First-principles data

We ran r²SCAN on Ti3TaC2As2 (P3m1) and found that its optical absorption per unit volume of a small spherical particle in water between 400 and 700 nm is 13 μm²/μm³ and its optical absorption per unit volume of a small spherical particle in water between 700 and 1350 nm is 5.5 μm²/μm³.
We ran r²SCAN on Sr2Pd2Ge3 (Cmcm) and found that its average Sr Bader charge is 1.35 e, its average Pd Bader charge is -0.55 e and its average Ge Bader charge is -0.53 e.
When ordered Sr0.5Ca0.5Si2 (I-4m2) is calculated with r²SCAN, the reflectivity (450 nm) is 39 %, the reflectivity (550 nm) is 41 %, the reflectivity (633 nm) is 55 % and the reflectivity (650 nm) is 58 %.
When Cs4Ru2OCl10 (Pbca) is calculated with r2SCAN+rVV10 shifted to the HSE06 gap, the calculated energy difference ΔE (absorption onset minus band gap) is 0.04 eV, the direct absorption onset at α = 10 μm⁻¹ is 1.97 eV, the direct absorption coefficient at 589 nm is 96 per μm and the maximum theoretical PV efficiency for a 0.5-micrometer-thick absorber (direct absorption only) is 22.5 %.